Li2CuO2 [Immm], (010) surface, 7.4 Å film
functional: WC
net magnetic moment μ: 0.19 μB/atom

tetragonal gadolinium copper arsenide (GdCuAs2) [P4/nmm]
functional: DFT-PBE
net magnetic moment μ: 1.73 μB/atom

tetragonal CoCuAl2 intermetallic [P4/mmm], (110) surface, d_slab = 10.1 Å
functional: DFT-PBEsol
net magnetic moment μ: 0.09 μB/atom

orthorhombic MnCoPdNi intermetallic [Pmm2], (110) surface, d_slab = 8.5 Å
functional: DFT-PBEsol
net magnetic moment μ: 1.61 μB/atom

cubic Co [Fm-3m], (111) surface, d_slab = 14.0 Å
functional: WC
net magnetic moment μ: 1.65 μB/atom

NbTa2Ge4Si2, slab model of the (001) surface, about 13 Å thick, orientation given in the ordered crystal's axes, with vanadium in place of the outermost germanium
functional: DFT-PBEsol
net magnetic moment μ: 0.16 μB/atom

tetragonal thorium cobalt silicide (ThCo2Si2) [I4/mmm], (100) surface, d_slab = 4.0 Å
functional: DFT-r2SCAN
net magnetic moment μ: 0.00 μB/atom

cubic NiCu intermetallic [Pm-3m]
functional: DFT (LDA)
net magnetic moment μ: 0.10 μB/atom

cubic MnCrGa2 intermetallic [Fm-3m]
functional: DFT (LDA)
net magnetic moment μ: 1.04 μB/atom

MoFeGa2Ge2 [P-4m2]
functional: AM05
net magnetic moment μ: 0.41 μB/atom

chromium bromide (CrBr3), 2D sheet
functional: DFT-HSE06
net magnetic moment μ: 0.75 μB/atom

monoclinic vanadium platinum selenide (VPt2Se6) [C2/m], 2D sheet, 2-layer
functional: r2SCAN+rVV10
remark: doubtful: the cells may differ in a second way, such as a distortion that only some of them made, so their differences needn't come from the stated change
net magnetic moment μ: 0.11 μB/atom

MgCu2O3 [Pmmn], (010) surface, 9.5 Å film
functional: DFT-PBEsol
net magnetic moment μ: 0.11 μB/atom

tetragonal vanadium fluoride (VF2) [P4_2/mnm], (001) surface, d_slab = 4.9 Å
functional: PW91
net magnetic moment μ: 1.00 μB/atom

perovskite NiKF3
functional: DFT (LDA)
net magnetic moment μ: 0.40 μB/atom

α-V2CuO6
functional: vdW-DF-C09
net magnetic moment μ: 0.02 μB/atom

WGeSi, slab model of the (110) surface, about 14 Å thick, with titanium in place of the outermost germanium
functional: DFT-r2SCAN
net magnetic moment μ: 0.17 μB/atom

L12 FeNi3 [Pm-3m]
functional: PW91
net magnetic moment μ: 1.17 μB/atom
experiment: saturation moment per atom 1.2 μB (Cu3Au type, ordered, approximate)

RuCoPtNi [P4mm], (110) surface, 7.4 Å film
functional: DFT-r2SCAN
net magnetic moment μ: 0.80 μB/atom

MnCoNi2 [Pmmm], (110) surface, 6.2 Å film
functional: DFT-PBE
remark: doubtful
net magnetic moment μ: 1.67 μB/atom

monoclinic vanadium tantalum niobium oxide (V2TaNbO8) [Pm]
functional: r2SCAN+rVV10
net magnetic moment μ: 0.31 μB/atom

NiPd intermetallic, slab model of the (110) surface, ≈8-Å-thick layer, film plane {100} in the underlying cubic frame, outermost Ni exchanged for Au
functional: optB88-vdW
net magnetic moment μ: 0.28 μB/atom

tetragonal titanium vanadium oxide (TiVO4) [P-42_1m], (100) surface, d_slab = 6.8 Å
functional: vdW-DF-cx
net magnetic moment μ: 0.16 μB/atom

monoclinic CoPtNi intermetallic [P2/m]
functional: DFT-PBE
net magnetic moment μ: 0.94 μB/atom

cubic Co3Ir intermetallic [Pm-3m]
functional: DFT-PBEsol
net magnetic moment μ: 0.85 μB/atom

NiAs-type FeTe
functional: rVV10
net magnetic moment μ: 0.75 μB/atom

monoclinic hafnium vanadium oxide (HfVO4) [Pc], (010) surface, d_slab = 9.9 Å
functional: DFT-PBE
net magnetic moment μ: 0.17 μB/atom

monoclinic CoFe intermetallic [P2/c]
functional: DFT-PBEsol
net magnetic moment μ: 2.13 μB/atom
experiment: CoFe (ordered CsCl type, Pm-3m): saturation moment per atom 2.5 μB (298 K, atomically ordered, approximate value)

orthorhombic Mn3Pd2Au intermetallic [Cmmm], (010) surface, d_slab = 12.0 Å
functional: DFT-PBE
net magnetic moment μ: 2.17 μB/atom

FeCo2Pt3 [C2/m], (010) surface, 7.6 Å film
functional: WC
net magnetic moment μ: 1.37 μB/atom

tetragonal Fe2Ni intermetallic [I4/mmm], (110) surface, d_slab = 3.5 Å
functional: DFT-PBEsol
net magnetic moment μ: 2.15 μB/atom

Li2MnO2 [P-3m1]
functional: PBE+U
net magnetic moment μ: 1.00 μB/atom